DD-PBE0 on r2SCAN+rVV10 geometries predicts that RP-phase Sr3Zr2O7 ((001) film at +2% biaxial strain, space group Cmc21) (remark: not checked against measurements) has a computed band gap of 5.7 eV.